First-principles data

r2SCAN+rVV10 gives Ta2GaC(0001)/AlGaN2(100) [wurtzite (11-20)] a shortest nearest-neighbour distance across the interface of 2.15 Å and an interfacial dipole of 1.07 eV. DFT-r2SCAN predicts that Tb on Cd2SeTe(001) has an interfacial energy γ of -2.81 J m-2. r2SCAN+rVV10 with HSE06 band edges predicts that an Ar(100)/cubic C(100) stack has an Ev(Ar) - Ev(C) of -4.86 eV and an Ec(Ar) - Ec(C) of 0.249 eV. r2SCAN+rVV10 predicts that 1L-SiH/1L-Bi2Te3 has an E_bind of 8.33 meV/Å^2, a van der Waals gap of 2.85 Å and an interfacial dipole of -0.0370 eV. r2SCAN+rVV10 predicts that Ho(10-11)/YF3(010) has a shortest nearest-neighbour distance across the interface of 2.22 Å and an interfacial dipole of 0.336 eV. DFT-r2SCAN predicts that ScNiAl [Cmcm, orthorhombic] has a bulk modulus B0 of 122 GPa. r2SCAN+rVV10 with HSE06 band edges predicts that 1L-ZrSSe/1L-PtSTe (remark: unreliable, as it has next to no gap) has an Ec(ZrSSe) - Ec(PtSTe) of -0.969 eV. r2SCAN+rVV10 with HSE06 band edges gives 1L-ZrSeS/1L-PdSe2 an Ec(ZrSeS) - Ec(PdSe2) of -1.08 eV. r2SCAN+rVV10 gives PtS2(0001)/hexagonal CdS(10-10) a work of separation W_sep of 0.276 J m-2, a shortest nearest-neighbour distance across the interface of 3.02 Å and an interfacial dipole of -0.279 eV. r2SCAN+rVV10 with HSE06 band edges predicts that a BaCl2(001)/SrCaGe(001) stack, fit 2 has an Ev(BaCl2) - Ev(SrCaGe) of -4.72 eV and an Ec(BaCl2) - Ec(SrCaGe) of 0.675 eV. r2SCAN+rVV10 gives ML MoSi2N4 supported on Ti(11-20) a rigid work of separation of 0.731 J m-2, an equilibrium interlayer distance deq of 2.43 Å, a WF of the contact of 3.33 eV and a shift of the vacuum level caused by the 2D overlayer of 0.0745 eV. r2SCAN+rVV10 gives P-3m1 NiTe2(0001) on Fm-3m MgS(100) a shortest nearest-neighbour distance across the interface of 3.34 Å and an interfacial dipole of 0.194 eV. r2SCAN+rVV10 gives ZrN(100)/CuTe(001) a work of separation W_sep of 1.30 J m-2, a shortest nearest-neighbour distance across the interface of 3.02 Å and a contact potential difference Φ(ZrN) − Φ(CuTe) of -2.55 eV. r2SCAN+rVV10 gives BaO2(001)/Cu3TaSe4(100) a shortest nearest-neighbour distance across the interface of 1.89 Å. r2SCAN+rVV10 with HSE06 band edges predicts that a cubic CdS(111)A/InSe(0001) (P6_3/mmc) stack has an Ev(CdS) - Ev(InSe) of 0.313 eV and an Ec(CdS) - Ec(InSe) of 1.30 eV. DFT-r2SCAN predicts that Y3TaO7 [C222_1, orthorhombic] has a calculated VBM–CBM gap of 4.09 eV. r2SCAN+rVV10 predicts that RuO2(101)/CaGa4O7(100) has a shortest nearest-neighbour distance across the interface of 1.88 Å and an interfacial dipole of 0.276 eV. DFT-r2SCAN gives Be3Ga8GeSi2B2As16 [P1, triclinic] a bulk modulus B0 of 81 GPa. r2SCAN+rVV10 with HSE06 band edges gives a CdCN2(11-20)/HgCdTe2(100) [zincblende (110)] stack an Ev(CdCN2) - Ev(HgCdTe2) of -0.850 eV and an Ec(CdCN2) - Ec(HgCdTe2) of 2.32 eV. DFT-r2SCAN predicts that Y on InAlAs2(110) has an interfacial energy γ of -2.82 J m-2. r2SCAN+rVV10 gives Fm-3m Co2MnSi(110) on Fm-3m LiBr(110), fit 2 (remark: this method failed a lab check: work of separation) a work of separation W_sep of 0.636 J m-2. r2SCAN+rVV10 with HSE06 band edges predicts that AlN(0001)A contacted by Hf(0001), fit 3 (remark: this method failed a lab check: a barrier's change between two metals on one substrate) has an electron barrier height of 2.66 eV and a hole barrier height of 2.99 eV. r2SCAN+rVV10 gives SrF2(110)/ZnAl2Te4(100) a work of separation W_sep of 0.136 J m-2, a shortest nearest-neighbour distance across the interface of 3.18 Å and an interfacial dipole of -0.0331 eV. HSE06 + SOC gives Si0.375Ge0.5625Sn0.0625/Si0.875Ge0.125, (001) orientation, at the in-plane lattice constant of Si0.875Ge0.125 an Ec(Si0.875Ge0.125) - Ec(Si0.375Ge0.5625Sn0.0625) of -0.158 eV, an Ev(Si0.375Ge0.5625Sn0.0625) - Ev(Si0.875Ge0.125) of 0.685 eV, a calculated band gap of Si0.375Ge0.5625Sn0.0625 of 0.545 eV and a calculated band gap of Si0.875Ge0.125 of 1.07 eV. HSE06 + SOC gives In0.9375Ga0.0625As/In0.6875Al0.3125As0.125P0.875, (001) orientation, at the in-plane lattice constant of AlAs0.375Sb0.625 an Ec(In0.6875Al0.3125As0.125P0.875) - Ec(In0.9375Ga0.0625As) of 0.813 eV, an Ev(In0.9375Ga0.0625As) - Ev(In0.6875Al0.3125As0.125P0.875) of 0.388 eV, a calculated band gap of In0.9375Ga0.0625As of 0.334 eV and a calculated band gap of In0.6875Al0.3125As0.125P0.875 of 1.53 eV. r2SCAN+rVV10 with HSE06 band edges gives 1L-ZrSSe/1L-SiH (remark: unreliable, as it has next to no gap; this method failed a lab check: barrier for holes) an Ev(SiH) - Ev(ZrSSe) of 0.764 eV. r2SCAN+rVV10 with HSE06 band edges predicts that a LaNbO4(110)/MgCN2(01-12) stack has an Ev(LaNbO4) - Ev(MgCN2) of -0.268 eV and an Ec(LaNbO4) - Ec(MgCN2) of -0.0335 eV. r2SCAN+rVV10 with HSE06 band edges gives Pmc21 AlGaN2(100) [wurtzite (11-20)] on F-43m GaP(110) an Ev(AlGaN2) - Ev(GaP) of -1.57 eV and an Ec(AlGaN2) - Ec(GaP) of 0.606 eV. r2SCAN+rVV10 gives Na3Sb(10-10)/SrCaSn(100) a work of separation W_sep of 0.780 J m-2, a shortest nearest-neighbour distance across the interface of 3.09 Å and an interfacial dipole of -0.303 eV. HSE06 + SOC gives In0.5Ga0.5As/InAs0.25P0.75, (001) orientation, at the in-plane lattice constant of InP an Ec(InAs0.25P0.75) - Ec(In0.5Ga0.5As) of 0.177 eV, an Ev(In0.5Ga0.5As) - Ev(InAs0.25P0.75) of 0.265 eV, a calculated band gap of In0.5Ga0.5As of 0.652 eV and a calculated band gap of InAs0.25P0.75 of 1.09 eV. r2SCAN+rVV10 gives PaIr3(100)/LaCuOS(001) a shortest nearest-neighbour distance across the interface of 2.47 Å and an interfacial dipole of 0.304 eV. r2SCAN with hybrid band edges gives Ba0.6Si0.4O1.4/4H-SiC (remark: a learned potential made the glass; this method failed a lab check: barrier for electrons) an Ec(Ba0.6Si0.4O1.4) - Ec(4H-SiC) of 1.07 eV.